- PtAuSb2 (space group P-3m1): MS2 volume 21.8 Å³/atom
- CuAl2PSe2 (space group I-4m2): PBEsol volume 21.0 Å³/atom